{"compound": "Y2CuGa", "space_group": "P4/mmm, no. 123", "system": "mercury replacing gallium (Hg_Ga), site fraction 1/8", "method": "DFT-HSE06", "density of states within about 0.4 eV of the Fermi energy [states/eV per atom]": 0.519}
{"compound": "ordered W0.75Mo0.25Si2", "space_group": "P4/mmm, no. 123", "system": "neutral vacant silicon site (Va_Si) (site 3 of 4), 48-atom host supercell", "method": "BEEF-vdW", "density of states within about 0.4 eV of the Fermi energy [states/eV per atom]": 0.244}
{"compound": "pyrite-type ruthenium dioxide", "method": "PBEsol+SOC", "density of states within about 0.4 eV of the Fermi energy [states/eV per atom]": 0.546}
{"compound": "Hf4Zr2AlAs2", "space_group": "Amm2, no. 38", "method": "DFT-r2SCAN", "density of states within about 0.4 eV of the Fermi energy [states/eV per atom]": 0.351, "isotropic shear modulus μ (Hill approximation) [GPa]": 70.19, "VRH-averaged elastic modulus E [GPa]": 178.6, "ΔH_mix relative to Zr6AlAs2 (P-62m) and Hf6AlAs2 (P-62m) [meV per atom]": 33.74, "Poisson's ratio from the Hill-averaged bulk and shear moduli": 0.272, "isotropic aggregate VP [km/s]": 4.735}
{"compound": "L12 TaRh3", "space_group": "Pm-3m", "system": "Li substituting for Rh, 1 in 24", "method": "DFT-HSE06", "density of states within about 0.4 eV of the Fermi energy [states/eV per atom]": 0.397}
{"compound": "VRuRhZn", "space_group": "F-43m, no. 216", "method": "mBEEF", "density of states within about 0.4 eV of the Fermi energy [states/eV per atom]": 0.505}
{"compound": "L10 AuCu", "space_group": "P4/mmm, no. 123", "system": "titanium replacing copper (Ti_Cu), site fraction 1/16", "method": "HISS", "density of states within about 0.4 eV of the Fermi energy [states/eV per atom]": 0.241}
{"compound": "A15 Ta3Sn", "system": "beryllium replacing tin (Be_Sn), 25% Be-doped", "method": "DFT-r2SCAN", "remark": "doubtful: the average over energy may be far from the value at the Fermi level itself, and can even change the other way", "density of states within about 0.4 eV of the Fermi energy [states/eV per atom]": 0.962}
{"compound": "La3CuAl3Si2", "space_group": "P31m, no. 157", "system": "antimony replacing silicon (Sb_Si), site fraction 1/6", "method": "DFT-HSE06", "density of states within about 0.4 eV of the Fermi energy [states/eV per atom]": 0.336}
{"compound": "WIrRh3Ni3", "space_group": "P-4m2", "method": "MS-PBEl", "density of states within about 0.4 eV of the Fermi energy [states/eV per atom]": 1.162, "spin polarization around the Fermi energy [%]": -8.91, "highest spin moment of any atom [Bohr magnetons]": 0.596}
{"compound": "LaYAsSb", "space_group": "R3m", "method": "DFT-PBEsol", "density of states within about 0.4 eV of the Fermi energy [states/eV per atom]": 0.191}
{"compound": "TaW3Mo2N6", "space_group": "Cm", "system": "neutral Mo vacancy (site 1 of 2), 36-atom cell", "method": "r²SCAN+SOC", "density of states within about 0.4 eV of the Fermi energy [states/eV per atom]": 0.369}
{"compound": "Ca2GaAl2", "space_group": "C2/m, no. 12", "system": "tin replacing gallium (Sn_Ga), site fraction 1/6", "method": "r²SCAN+rVV10", "density of states within about 0.4 eV of the Fermi energy [states/eV per atom]": 0.390}
{"compound": "Y3MnAl3Si2", "space_group": "P-62m, no. 189", "system": "scandium replacing yttrium (Sc_Y), site fraction 1/9", "method": "DFT (LDA)", "remark": "not the ground state", "density of states within about 0.4 eV of the Fermi energy [states/eV per atom]": 0.541, "spin polarization around the Fermi energy [%]": -45.60, "net spin magnetisation per cell [Bohr magnetons]": 4.918, "highest spin moment of any atom [Bohr magnetons]": 2.052}
{"compound": "Ti8GaC4", "space_group": "C2/m, no. 12", "method": "DFT-PBEsol", "remark": "doubtful: it relaxed to a cell whose proportions differ from the given one's by over 8%", "density of states within about 0.4 eV of the Fermi energy [states/eV per atom]": 0.603}
{"compound": "AgTeO3", "space_group": "C2/m, no. 12", "method": "OFR2", "density of states within about 0.4 eV of the Fermi energy [states/eV per atom]": 0.416}